Calculations on half-Heusler HfNiSi with DFT (PBEsol) yield a formation energy of -0.86 eV per atom.
With WC, we obtain for Hf4ZrC5 in I4/mmm (remark: doubtful: it includes the strain energy of another functional's geometry) a formation energy of -1.00 eV per atom.
With DFT (PBE), we obtain for ZnSiCl6 in P3 a formation energy of -0.92 eV per atom.
With PET-MAD-S 1.6 (machine-learned potential), we obtain for Cu2ZnTiS4 in I-42m a formation energy of -0.93 eV per atom.
Calculations on ZnSnBi2 in R3m with DFT (r2SCAN) (remark: doubtful: it includes the strain energy of another functional's geometry) yield a formation energy of 0.07 eV per atom.
Calculations on Ag2HgGe in F-43m with DFT (PBEsol) yield a formation energy of 0.18 eV per atom.
With DFT (r2SCAN), we obtain for TaW3Se6Te2 in Pm (remark: doubtful: it includes the strain energy of another functional's geometry) a formation energy of -0.54 eV per atom.
With MACE-MPA-0 (machine-learned potential), we obtain for WCrAlC in P63mc a formation energy of -0.17 eV per atom.
With r²SCAN+rVV10, we obtain for In6P3AsSb2 in Pm (remark: doubtful: it includes the strain energy of another functional's geometry) a formation energy of -0.26 eV per atom.
With DFT (LDA), we obtain for Ba2TiRuO6 in P4/mmm a formation energy of -2.86 eV per atom.
With PBE+D3(BJ), we obtain for β-trimagnesium diarsenide in P-3m1 a formation energy of -0.62 eV per atom. In experiments on Mg3As2 (phase not stated), the formation enthalpy is -371.5 kJ/mol (298 K).
With SevenNet-l3i5 (machine-learned potential), we obtain for HfTi2GeO8 in Pmmm a formation energy of -2.75 eV per atom.